Calculated properties

Within r2SCAN+SOC, Nb2Ru3Al in P4/mmm is found to have a formation energy of -0.51 eV per atom.
The neutral Ni<sub>Fe</sub> defect in tetragonal intermetallic FeRhNi<sub>2</sub> in P4/mmm, No. 123 (32-atom supercell, elemental reference states) was studied in r2SCAN+rVV10 (remark: doubtful: it includes the strain energy of another functional's geometry), where its formation energy equals 0.86 eV.
Within DFT-PBEsol, orthorhombic intermetallic RbKAu<sub>2</sub> in Amm2, No. 38 (remark: without LO-TO splitting) is found to have a highest zone-center phonon frequency of 112 cm⁻¹.
Within DFT-r2SCAN, Ta6MnFeIr8 in Immm is found to have a net magnetic moment of 0.26 μB per atom.
The P<sub>Cu</sub> defect in orthorhombic dicalcium cuprate in Immm, No. 71 (1 out of 5) was studied in PET-OMAD-S (machine-learned potential), where its substitution energy equals -1.77 eV.
Within DFT-PBEsol, the Te<sub>Se</sub> defect in rhombohedral Ni<sub>3</sub>InSnSe<sub>2</sub> (nickel indium tin selenide) in R-3m, No. 166 (1 out of 8) is found to have a density of states within about 0.4 eV of the Fermi level of 0.526 states/eV per atom.
Within DFT-PBEsol, the (100) facet of orthorhombic Mg<sub>3</sub>ZnO<sub>4</sub> (magnesium zinc oxide) in Imm2, No. 44 (5.2 Å thick film) is found to have a surface energy of 1.22 J/m².
Within HSEsol, the (001) surface of MnB in Cmcm (8.8 Å film) is found to have a work function of 4.50 eV.
The N<sub>O</sub> defect in monoclinic Sn<sub>2</sub>OF<sub>5</sub> in C2/m, No. 12 (1 out of 4) was studied in RS-DDH (remark: doubtful: the run may have ended in a false, metastable or unconverged electronic or spin state), where its calculated widest gap near the Fermi level equals 2.473 eV, its calculated gap between filled and empty levels equals 0.000 eV and its largest spin moment on one atom equals 0.185 μB.
Within DFT-r2SCAN, a (001)-oriented tetragonal intermetallic CoPt<sub>2</sub> surface in I4<sub>1</sub>/amd, No. 141 (11.4 Å thick film) is found to have a work function of 5.16 eV.
Au substituting for Nb in palmierite-type Ba3Nb2O8 in R-3m (1 in 4) was studied in DFT-HSE06 (remark: doubtful: the moment doesn't fit the electron count, so bands are partly filled on this k-mesh), where its calculated widest gap near the Fermi level equals 2.695 eV, its calculated gap between filled and empty levels equals 0.000 eV, its net spin moment of the cell equals 1.5 μB and its largest spin moment on one atom equals 0.514 μB.
The Sn<sub>In</sub> defect (site 1 of 8) in triclinic In<sub>4</sub>P<sub>3</sub>Sb in P1, No. 1 (1 out of 16) was studied in r2SCAN+rVV10 (remark: doubtful: it includes the strain energy of another functional's geometry), where its substitution energy equals 1.16 eV.